Within HSE12, tetragonal Ca2ClCrO3 (P4/nmm, no. 129) is found to have an electron effective mass of 1.89 m_e. CO2 (R-3c) (at 1 GPa) was studied in rVV10, where its electron effective mass equals 0.71 m_e. Na2SnCl4 (Cmmm) (on the lattice of Na2SnBr4) was studied in SCAN+rVV10 (remark: doubtful), where its electron effective mass equals 0.76 m_e. Within GGA-PBEsol, Mg2HgZn2Se5 (R3m) is found to have an electron effective mass of 0.09 m_e. Experimentally, unstrained OZn (P63mc) has an electron mass of 0.24 m_e (298 K). Within GGA-PBEsol, wurtzite OZn (+2.25% shear, axes [11-20] and [1-100]) is found to have an electron effective mass of 0.14 m_e. Within GGA-PBEsol, rhombohedral As4SSc4Zn (R3m, no. 160) is found to have an electron effective mass of 3.32 m_e. Within vdW-DF-cx, rhombohedral F6KOs (R-3, no. 148) (remark: doubtful) is found to have an electron effective mass of 5.86 m_e. monoclinic Cl3F3GeSi (C2/m, no. 12) was studied in HSE06+D3, where its electron effective mass equals 0.86 m_e. monoclinic C2H10BN (P21/c, no. 14) was studied in AK13 (remark: doubtful), where its electron effective mass equals 2.76 m_e. Within r2SCAN meta-GGA, monoclinic Cu2SiS3 (Cc) (+3.6% shear strain between [100] and [010]) is found to have an electron effective mass of 0.27 m_e. Within r2SCAN meta-GGA, monoclinic SSe2Y2 (C2/m, no. 12) (remark: doubtful) is found to have an electron effective mass of 0.43 m_e. Within TASK, tetragonal AgLiSc2Se4 (I-4, no. 82) is found to have an electron effective mass of 1.40 m_e. Within HSE06 hybrid DFT, Al5GaP5As (Pmm2) (+2.25% shear strain between [001] and [010]) is found to have an electron effective mass of 0.31 m_e. Within TASK, rhombohedral F6HgPd (R-3, no. 148) is found to have an electron effective mass of 2.90 m_e. monoclinic La2O5Si (C2/c, no. 15) ((001)-plane biaxial strain: -1.5%) was studied in HSE12s, where its electron effective mass equals 0.70 m_e. orthorhombic Ag2Cs2HfS4 (C222, no. 21) (same cell size and shape as Cs2Na2HfS4) was studied in r2SCAN meta-GGA, where its electron effective mass equals 0.39 m_e. AgHF2 (P63/mmc) (+2.4% biaxial strain in the (0001) plane) was studied in HISS, where its electron effective mass equals 0.61 m_e. Within r2SCAN meta-GGA, orthorhombic Br3OP (Aem2, no. 39) is found to have an electron effective mass of 1.46 m_e. alpha-Bi2O5Se (Aem2, no. 39) (+3.6% shear, axes [001] and [100]) was studied in r²SCAN+D3(BJ) (remark: doubtful), where its electron effective mass equals 0.69 m_e. triclinic F6MnTi (P-1, no. 2) ((010)-plane biaxial strain: -1%) was studied in HSE06 hybrid DFT (remark: doubtful), where its electron effective mass equals 4.85 m_e. monoclinic K4NiPtSe4 (Cm, no. 8) was studied in GGA-PBEsol, where its electron effective mass equals 0.76 m_e. Within HSE06 hybrid DFT, orthorhombic F2OTh (Pmmn, no. 59) is found to have an electron effective mass of 1.96 m_e. Within r2SCAN meta-GGA, CaLa2O4 (Cmcm) is found to have an electron effective mass of 0.96 m_e. Within r2SCAN meta-GGA, trigonal CaPb2Te3 (P-3m1, no. 164) is found to have an electron effective mass of 0.20 m_e. rhombohedral Cl2GeLa2 (R-3m, no. 166) ((0001) in-plane biaxial strain of +2.4%, no out-of-plane cell relaxation) was studied in HSE06+D3, where its electron effective mass equals 0.46 m_e. Within TASK, cubic Br6Rb2Se (Fm-3m, no. 225) (same cell size and shape as Rb2SeCl6) is found to have an electron effective mass of 0.38 m_e. monoclinic Ca2O10Sb2U (C2/m, no. 12) was studied in r2SCAN meta-GGA (remark: doubtful), where its electron effective mass equals 9.01 m_e. Within r²SCAN+rVV10, monoclinic HfPt2Se6 (C2/m, no. 12) is found to have an electron effective mass of 0.61 m_e. orthorhombic Cd3Mg2S4Se (Imm2, no. 44) was studied in GGA-PBEsol, where its electron effective mass equals 0.17 m_e. Within GGA-PBEsol, tetragonal N8Si5Zr (I-4, no. 82) is found to have an electron effective mass of 1.01 m_e. Within r2SCAN meta-GGA, monoclinic Hf2O8Pb2Zr (C2/m, no. 12) (remark: doubtful) is found to have an electron effective mass of 1.04 m_e. C2H8FN4O4P (Cc) was studied in rVV10 (remark: doubtful: the cell isn't fully relaxed), where its electron effective mass equals 3.39 m_e.